Simulation summary

crystal & space group & case & theory & remark & result & experiment \\
\hline
Y2BiTe3 & P-4m2 & (111) surface & r2SCAN+rVV10 & - & surface formation energy 0.5 J m⁻² & - \\
Ga$_{6}$ON$_{5}$ & P3m1, trigonal & - & GGA-PBEsol & - & atomic volume 12 Å3/atom & - \\
TiReC$_{2}$ & P6$_{3}$/mmc, hexagonal & - & GGA-PBEsol & - & shear modulus G 165 GPa; modulus of elasticity in tension 426 GPa & - \\
cerium palladium selenide (CePd₃Se₄) & Pm-3n & - & r2SCAN meta-GGA & the magnetic order is undecided & magnetization M 0.1 μ_B/atom & - \\
ThRu4Sb2As10 & C2/m & carriers: holes, per-atom: 0.05 & r2SCAN meta-GGA & - & superconducting critical temperature T$_{c}$ at a hole concentration of 0.05 per atom in r2SCAN 1.7 K; superconducting critical temperature T$_{c}$ at a hole doping of 0.05 per atom (anisotropic theory, r2SCAN) 1.8 K; electron-phonon coupling strength calculated with r2SCAN at a hole concentration of 0.05 per atom 0.49; logarithmic average frequency of the Eliashberg function α²F(ω) from r2SCAN with 0.05 doped holes per atom 15.7 meV & - \\
Li2PtH4 & I4/mmm & - & r2SCAN meta-GGA & - & atomic volume 9 Å3/atom & - \\
ScWC$_{2}$(10$\bar{1}$4) surface & P6$_{3}$/mmc, hexagonal & - & r2SCAN meta-GGA & - & surface formation energy 2.3 J m⁻² & - \\
La$_{2}$MoO$_{6}$ & C2/c, monoclinic & temperature: 300 & Boltzmann equation in PET-MAD, on a structure that the potential relaxed and DFT didn't & - & average phonon thermal conductivity at 300 K from Boltzmann transport with an ML potential 1.32 W/(m·K); maximum directional lattice thermal conductivity κ$_{lat}$ at T = 300 K (BTE with MLIP force constants) 1.53 W/(m·K); lowest principal lattice thermal conductivity (LTC) at 300 K from a phonon BTE calculation with a machine learning potential (MLP) 1.14 W/(m·K); max/min LTC anisotropy at 300 K (MLIP-BTE) 1.35; directionally averaged lattice thermal conductivity κ$_{L}$ of the isotopically pure crystal at 300 K from the phonon BTE with an ML potential 1.32 W/(m·K); average phonon broadening relative to mode frequency at 300 K from the BTE with a machine-learning force field 4.71 % & - \\
Rb$_{2}$Mn$_{3}$Te$_{4}$ & Ibam, orthorhombic & - & r2SCAN+rVV10 & - & volumetric mass density 4.76 g/cm^3; energy relative to competing phases -62 meV per atom; atomisation energy per atom 3.36 eV atom⁻¹ & - \\
FeSi$_{2}$ (iron disilicide) & Cmce, orthorhombic & - & r2SCAN meta-GGA & - & lattice thermal conductivity κ$_{a}$ at 300 K from r2SCAN BTE calculations 26.59 W/(m·K); κ$_{L}$ along b at 300 K (r2SCAN, phonon BTE) 26.92 W/(m·K); c-axis phonon thermal conductivity κ$_{ph}$ at T = 300 K (Boltzmann transport equation, r²SCAN meta-GGA) 27.23 W/(m·K); cutoff MFP giving half of the total lattice thermal conductivity at 300 K by the BTE with the r2SCAN meta-GGA 53.9 nm; directionally averaged lattice thermal conductivity κ$_{l}$ at 300 K for a monoisotopic composition (Peierls–Boltzmann equation, r2SCAN) 27.83 W/(m·K); τ$_{4ph}$⁻¹/τ$_{tot}$⁻¹ for heat-carrying modes (r2SCAN-BTE, T = 300 K) 3.0 % & thermal conductivity = 12 W/(m K) (ceramic, 293 K), thermal conductivity = 11.5 W/(m K) (293 K) \\
Ti$_{2}$TaRe$_{3}$ & P4/mmm, tetragonal & - & r2SCAN, with independent particles & - & imaginary refractive index k of the film at 365 nm 2.67; real part of the film's complex refractive index at 365 nm 4.16 & - \\
Cs$_{2}$PbCl$_{2}$F$_{2}$(001) surface & I4/mmm, tetragonal & - & r2SCAN+rVV10 & - & ionisation energy 5.7 eV & - \\
BiSbTe$_{3}$ & P2/m, monoclinic & - & r2SCAN+rVV10 & - & ΔH$_{f}$ -0.2 eV atom⁻¹ & - \\
Ru3ZnSi4 & P-4n2 & - & HSE06 hybrid DFT & - & ΔH$_{f}$ -0.6 eV atom⁻¹ & - \\
GePS & Pnma, orthorhombic & - & r2SCAN meta-GGA & - & bulk modulus K 33 GPa & - \\
CaInO$_{2}$ & R$\bar{3}$m, rhombohedral & - & r2SCAN meta-GGA & - & polarization-dependent reflectance difference (633 nm) 17 points; red-green coordinate a* minus yellow-blue coordinate b* 6.0 & - \\
Al$_{2}$TiO$_{5}$ (aluminum titanate) & Pnma, orthorhombic & - & HSE06 hybrid DFT & - & calculated minimum direct band gap 4.52 eV & - \\
ordered Cs$_{1.5}$K$_{0.5}$NaYOF$_{5}$ & Immm, orthorhombic & - & HSE06 hybrid DFT & - & calculated minimum direct band gap 5.39 eV & - \\
B8 beryllium telluride & - & - & r2SCAN, from the optical spectrum & - & plasma frequency of the conduction electrons 2.45 eV & - \\
Fe$_{4}$Al$_{3}$ & I4/mmm, tetragonal & - & r2SCAN meta-GGA & - & maximum local magnetic moment 2.69 Bohr magnetons; μ$_{0M}$ 0.00 T; modulus of the electron spin polarization P(E$_{F}$) 0.00 %; min(E$_{non}$-FM) − E$_{FM}$ -14 meV per magnetic atom & - \\
CaIrAl & Pnma & - & r2SCAN meta-GGA & - & shear modulus G 33 GPa; modulus of elasticity in tension 90 GPa & - \\
PaS & Fm-3m & - & r2SCAN meta-GGA & - & volumetric mass density 10.38 g/cm^3; energy relative to competing phases -80 meV per atom; atomisation energy per atom 6.33 eV atom⁻¹; total density of states (TDOS) at E$_{F}$ 1.89 per eV per atom & - \\
Mg11Cu2Sb8 & P-1 & (001) surface & r2SCAN meta-GGA & - & surface formation energy 0.5 J m⁻² & - \\
2H-LiTaSe$_{2}$ & - & temperature: 300, bands: hse06, carriers: holes, doping: 19 & AMSET without the carriers' screening of phonons (r2SCAN's bands fitted to HSE06's, with spin-orbit coupling) & - & Seebeck coefficient calculated with AMSET at 300 K and a hole concentration of 10¹⁹ cm⁻³ 219 uV/K; p-type PF_max (AMSET, 300 K) 15.7 μW/(cm K²); p-type PF_max (AMSET, best axis, 300 K) 24.8 μW/(cm K²); AMSET p-type PF_best/PF_worst at 300 K and the optimal doping for the best axis 2.8; p-type zT_max at 300 K for an assumed κ$_{lat}$ 0.22 & - \\
Y$_{3}$N$_{2}$Cl & P6$_{3}$/mmc, hexagonal & start: r²SCAN & G0W0 from r2SCAN & - & τ$_{e}$ at 2 eV (G₀W₀) 3.0 fs; hot-electron inelastic mean free path at 2 eV calculated with G0W0 1.3 nm; hot-electron inelastic mean free path at 5 eV calculated with G0W0 0.4 nm & - \\
MgHg$_{2}$Te$_{3}$ & Imm2, orthorhombic & - & r2SCAN meta-GGA & - & atomic volume 35 Å3/atom & - \\
NaBa$_{4}$Sc$_{2}$B$_{8}$O$_{18}$Cl$_{3}$ & P4$_{2}$nm, tetragonal & - & r2SCAN meta-GGA & - & atomic volume 15 Å3/atom & - \\
Be$_{4}$Si$_{2}$C$_{5}$ & P$\bar{3}$m1, trigonal & - & r2SCAN meta-GGA & - & volumetric mass density 2.72 g/cm^3; energy relative to competing phases 333 meV per atom; atomisation energy per atom 5.63 eV atom⁻¹; total density of states (TDOS) at E$_{F}$ 0.22 per eV per atom & - \\
BaMgHgSb$_{2}$ & P3m1, trigonal & - & Boltzmann equation in r2SCAN+rVV10 & without scattering by electrons & κ$_{ph}$ anisotropy ratio (max/min, 300 K, r2SCAN-BTE) 1.67; lattice contribution to the thermal conductivity along the least conducting axis at 300 K, calculated by solving the BTE with the r²SCAN functional 1.02 W/(m·K); direction-averaged lattice contribution to the thermal conductivity at 300 K from Boltzmann transport theory at the r2SCAN level 1.48 W/(m·K) & - \\
half-Heusler ScPtSb & F$\bar{4}$3m, cubic & - & AMSET without the carriers' screening of phonons (r2SCAN's bands fitted to HSE06's, with spin-orbit coupling) & - & AMSET-calculated hole mobility μ$_{h}$ at 300 K 530 cm²/Vs; p-type PF_max (AMSET, 300 K) 25.1 μW/(cm K²); Seebeck coefficient calculated with AMSET at 300 K and a hole concentration of 10¹⁹ cm⁻³ 229 uV/K; p-type zT_max at 300 K for an assumed κ$_{lat}$ 0.53; AMSET-calculated p-type mobility at 300 K along the axis with the second-highest mobility 530 cm²/Vs; inverse hole lifetime due to polar phonons in the impurity-free crystal at 300 K 9.9 per ps & - \\
SnICl & Pnma, orthorhombic & - & rev-vdW-DF2 & - & calculated band gap 2.3 eV & - \\
Zr$_{6}$In$_{2}$N & Fm$\bar{3}$m, cubic & - & r2SCAN meta-GGA & - & atomic volume 20 Å3/atom & - \\